Task: estimate the BLYP result for tetragonal BaTiO3 in P4mm.
Answer: ΔE_f -3.21 eV/atom
As measured, it has a formation enthalpy of -1659.8 kJ/mol (298 K).

Q: What does r²SCAN+D4 give for spinel MgCr2O4?
A: The cell parameter a is 8.416 Å.
As measured, MgCr2O4 (Fd-3m) has a = 8.333 Å (picrochromite, spinel, 299 K, X-ray diffraction).

Q: What does optB88-vdW give for CaMgSi in Pnma?
A: The ΔE_f is -0.52 eV/atom.

Task: estimate the B3LYP result for fcc Sr.
Answer: shear modulus (isotropic average) 3.09 GPa, isotropic Young's modulus 8.45 GPa, isotropic Poisson's ratio 0.365, C11 12.9 GPa, C12 9.2 GPa and C13 9.2 GPa
In experiments on it, the shear modulus is 6.2 GPa (α (fcc)), the Young's modulus is 15.7 GPa, the Poisson's ratio is 0.28 (α (A1), 298 K), the C11 is 14.7 GPa (single crystal, 298 K) and the C12 is 9.9 GPa (single crystal, 298 K).